Computed values

When the (001) surface of HfOS in P213 (11.3 Å film) is calculated with PBEsol, the theoretical smallest direct gap is 2.148 eV.